First-principles data

We ran r²SCAN ΔSCF on HSE06 geometries on an added C atom (bonded to 1 H at 1.10 Å, 1 O at 1.47 Å and 2 Si at 1.84 to 1.97 Å; 1.0 Å into the amorphous SiO2 from the interface at the Si face (0001) of 4H-SiC) at interstitial C (charge 0; 1.0 Å into the amorphous SiO2 from the interface at the Si face (0001) of 4H-SiC) in a stack of SiO₂ on the {0001} faces of 4H-SiC (remark: atoms' shifts narrowly missed their lab check; one small model of the interface; a bond of the stack has broken; includes this model's interface dipole) and found that its C 1s BE shift (reference: mean peak position inside defect-free 4H-SiC) is 1.67 eV.

We ran r²SCAN+rVV10 on ilmenite-type SrHfO3 (stress-free, space group R-3) (remark: not checked against measurements; the ilmenite-type cell's phonons weren't tested) and found that its smallest unit cell dimension is 5.634 angstrom, its median of the lattice constants a, b and c is 5.634 angstrom, its largest unit cell length is 15.973 angstrom, its volume per formula unit is 73.19 Å³ and its maximum displacement d_max from ideal sites is 0.11 angstrom.

When the reaction Ta(NMe2)5 → Ta(NMe2)4* + NMe2* (dissociative adsorption) on bare Ru(0001) (1.01 nm² cell) is calculated with r²SCAN+rVV10 (remark: crowded by its periodic images), the QTAIM (Bader) charge of the reacting Ru atom at the transition state is -0.01 e, the QTAIM (Bader) charge of the reacting Ta atom at the transition state is 2.25 e and the QTAIM (Bader) charge of the reacting N atom at the transition state is -1.11 e.

We ran r²SCAN-D4//ωB97X-D3(BJ) on gaseous Ti(tBu)Cl3 (name: (tert-butyl)trichlorotitanium) (remark: not checked against measurements) and found that its first vertical ionization energy is 8.85 eV, its electron affinity (vertical) is 1.33 eV, its EA (adiabatic) is 1.86 eV and its vertical detachment energy of the anion is 2.16 eV.

We ran PBE0-D3(BJ) on r²SCAN+rVV10 geometries on one He atom in a-SiO₂ (remark: not checked against measurements; a learned potential made the glass) and found that its median permeation activation energy EP (5 cells, maximum along the most favorable pathway through the glass, measured from the free gas) is 0.17 eV and its energy barrier for diffusion along the easiest path through the glass (highest point minus lowest-energy site, median of 5 supercells) is 0.22 eV.

We ran PBE0-D3(BJ) on r²SCAN+rVV10 geometries on the reaction Si-O + HF → Si-F + H-O of one molecule with one Si-O bond in a-Al₂SiO₅ (for cleavage of one typical 1.64 Å bond between the Si under attack (bound to 4 O) and the departing O (bound to 1 Si and 1 Al, bond angle 129°)) (remark: the same calculation in r2SCAN+rVV10 missed its lab check on reaction energies; a learned potential made the glass; the search is unsure in glasses with a metal; the molecule splits at another bond first) and found that its E(product) − E(empty glass) − E(free molecule) is 0.23 eV.

When La replacing Hf in the TiN(001) / a-HfO₂ / TiN(001) stack with 5.2 O atoms per nm² in excess (7-fold O-coordinated site in a-HfO₂, 5.8 Å from the electrode's outermost plane at interface 1, 8.6×10¹³ cm⁻²) is calculated with r2SCAN (remark: one site in one model), the q at EF of the electrode is -1 e, the number of electrons transferred from the defect to the electrode (Bader) is -0.32, the charge state of the La atom by Bader charge partitioning is 2.13 e and the shortest bond length of the La atom, to O is 2.26 angstrom.

We ran rev-vdW-DF2 on the reaction Ni(CH3N(CH3)CHCH(CH3)O)(dmap)* → Ni(dmap)* + CH3N(CH3)CHCH(CH3)O* on Si-terminated NiSi2(111) (dmap: 1-dimethylamino-2-propoxide) (remark: this method missed its lab check; an earlier saddle may be higher) and found that its barrier height from the adsorbed reactant to the transition state is 0.09 eV.

When the reaction O(surface) + 1/2 S2(g) → S(surface) + 1/2 O2(g) on amorphous InGaZnO₄ with 12.0 S-for-O substitutions per nm² on its originally clean surface (1.16 nm² supercell) is calculated with r²SCAN+rVV10 (remark: not checked against measurements; a rebuilt layer, which a real surface needn't reach; one patch of a glass that a learned potential made; the slab may be too thin), the coverage-averaged reaction energy, 0 → this coverage is 0.85 eV.

When the reaction O-H* + hexyne → O-(hexyne·H)* (hexyne = 3-hexyne) on a-Al₂O₃ with an OH site density of 7.2 sites/nm² (surface cell area 1.11 nm², p = 10 Pa) is calculated with transition-state theory on optB88-vdW//r²SCAN+rVV10 (remark: r2SCAN+rVV10 missed its lab check on sticking probabilities; a lower path may exist; includes a surface proton's move; one patch of a glass that a learned potential made; the slab has a lower form), the Arrhenius activation energy for reaction from the adsorbed state (250 °C) is 1.54 eV, the log10 of the forward rate constant from the adsorbed state (s⁻¹) at 250 °C is -3.7, the log10 of the reverse rate constant in s⁻¹ at 250 °C is 0.4 and the log10(r_fwd / s⁻¹) per site at 250 °C, reverse reaction neglected is -8.7.

When an In atom (bonded to 5 O; 3.32 Å from the defect) at an O vacancy (charge +2; the missing O was bonded to 1 In and 3 Zn; nearest metals Zn at 2.0 Å, Zn at 2.0 Å, Zn at 2.3 Å, In at 2.4 Å and In at 3.3 Å) in In-Ga-Zn oxide (amorphous, 1:1:2 metal atomic ratio) is calculated with r2SCAN (remark: such values missed their lab check, which had only other elements; a learned potential made the glass; includes a lasting rearrangement of the glass; the sign means little, as η is near 1), the indium-115 quadrupolar coupling C_Q is -182 MHz and the quadrupolar asymmetry is 0.94.

We ran r2SCAN on Ti at the Σ13 (510)[001] symmetric tilt grain boundary in bcc Mo (substituting for Mo 2.2 Å from the boundary plane, one solute atom per 0.76 nm²) (remark: this method missed its lab check) and found that its ΔE_seg (bulk Mo substitutional reference, negative = exothermic segregation) is 0.14 eV.

When the gas-phase dissociation MoCl3(NEtMe)⁻ → MoCl3⁻ + NEtMe is calculated with ωB97M-V//ωB97X-D3(BJ) (remark: not checked against measurements), the energy change on dissociation at 0 K is 2.51 eV.

We ran a collision-limit estimate on ωB97M-V//PBE0-D3(BJ) on the gas-phase reaction GaH2(nPr) → GaH2 + nPr (remark: not checked against measurements) and found that its log10 of the upper limit to the high-pressure-limit rate constant (s⁻¹) at 200 °C is -14.3, its log10 of the upper limit to the high-pressure-limit rate constant (s⁻¹) at 300 °C is -8.6 and its log10 of the upper limit to the high-pressure-limit rate constant (s⁻¹) at 400 °C is -4.6.

When a Si vacancy paired with substitutional Ga on the Si site in zinc-blende Si₀.₅Ge₀.₅ (ordered compound, not a random alloy, M_tot(q = -1) = 0 μB, M_tot(q = -2) = 1 μB) is calculated with HSE06 (remark: the same atoms are lower as another defect; the spin is unsure; the pair isn't bound at some charges; from an extrapolated curve; such barriers missed their lab check, and real ones can be far lower), the classical activation energy for electron capture at charge -1, from the CC diagram is 0.14 eV.

When Co/Si-terminated CoSi(100) with adsorbed CH₃NH is calculated with rev-vdW-DF2, the net QTAIM charge on the adsorbate is -0.64 e, the ΔΦ_ads at an area of 1.17 nm² per adsorbate is -0.49 eV and the largest harmonic frequency of the adsorbed species is 3360 cm^-1.

We ran r²SCAN+rVV10 on polar orthorhombic (Pca21) HfO2 with In on 12.5% of the cation sites and compensating vacancies on 3.12% of the O sites (stress-free, one quasi-random Hf28In4O62 cell) (remark: not checked against measurements) and found that its a-axis lattice parameter is 5.229 angstrom, its b lattice parameter is 5.042 angstrom and its cell parameter c is 5.072 angstrom.

We ran HSE06 on r²SCAN+rVV10 geometries on a t-ZrO₂ (110) slab in vacuum (P42/nmc, 6 cation layers) (Miller indices referred to a 3.6 × 3.6 × 5.2 Å cell, 3 H₂O adsorbed per 26 Å² surface cell on each side) (remark: this method missed its lab check; some molecules are loosely bound and turn easily; sensitive to the arrangement of H; the k-mesh can miss a band edge) and found that its ionisation energy I from bulk Ev (mean of top and bottom faces) is 6.92 eV.

When the step along [1-11] on the (110) surface of MoSi2 (C11b structure, unreconstructed, one layer high, from the vicinal (4 3 -1) surface with terraces 13.7 Å wide, lowest-energy edge termination in PBEsol at midway chemical potentials, whose least coordinated atom is Si with 5 neighbours, stoichiometric) is calculated with RPBE on rescaled PBEsol geometries (remark: the same calculation in r2SCAN+rVV10 missed its lab check), the E_step per period along the step is 396 meV and the ledge energy per unit length is 86.9 meV/Å.

When the band of the Si-Si stretch of SiH2 bonded to Cl and Si (mixed with the motion of the slab's own bonds; one mode per cell) at the reacting site after the step SiH2Cl2(g) → SiH2Cl* + Cl* (at an adatom and the nearest rest atom (bare Si and bare Si)) on clean Si(111)-2×2 with adatoms (1.5 nm² surface cell) is calculated with PBEsol (remark: the product may have lower forms), the mean bond length ⟨r⟩ of the stretching bonds is 2.348 angstrom.

We ran HSE06 on r²SCAN geometries on a Zn atom (bonded to 4 O; 3.37 Å from the defect) at interstitial H (charge -1; as H on metal; nearest metals Zn at 1.6 Å, Zn at 2.0 Å, Zn at 2.5 Å, Zn at 2.7 Å and Zn at 3.1 Å) in In-Ga-Zn oxide (amorphous, 1:1:4 metal atomic ratio) (remark: such values missed their lab check; a learned potential made the glass; usually not the lowest form at this charge) and found that its QCC C_Q for Zn-67 is 12.8 MHz.

When gaseous MoO2Br (N₂ bath gas at 100 Pa, reactant at 10 Pa) is calculated with unimolecular rate theory on r²SCAN-D4//PBE0-D3(BJ) (remark: the same calculation in ωB97M-V missed its lab check on main-group rates), the log10 of the upper-bound overall first-order rate of one-step unimolecular decomposition in s⁻¹ at 100 °C is -40.9, the log10 of the upper-bound overall first-order rate of one-step unimolecular decomposition in s⁻¹ at 200 °C is -29.6, the log10 of the upper-bound overall first-order rate of one-step unimolecular decomposition in s⁻¹ at 300 °C is -22.4 and the log10 of the upper-bound overall first-order rate of one-step unimolecular decomposition in s⁻¹ at 400 °C is -17.3.

We ran B2GP-PLYP-D3(BJ)//ωB97X-D3(BJ) on the gas-phase EI fragmentation pathway CFBr₂ + e⁻ → CBr₂ + F⁺ + 2e⁻ (remark: not checked against measurements) and found that its 0 K thermochemical threshold energy is 21.60 eV.

When an unsupported (0001) film with a thickness of 0.72 nm, made of tantalum nitride (No. 187) (5 atomic layers, Ta-terminated on both sides, T = 300 K, transport along [11-20]) is calculated with r2SCAN (remark: not checked against measurements; magnetic here, unlike the bulk, perhaps spuriously; functionals differ widely on its moments; another spin state competes), the ballistic-limit G/W is 6.12 G₀/nm, the Sharvin conductance per unit area is 0.657 ×10¹⁵ S/m², the ballistic conductance per unit area normalised by its bulk value is 18.4, the conductivity relative to bulk at the same constant relaxation time is 18.2 and the majority-spin fraction of the ballistic conductance is 20 %.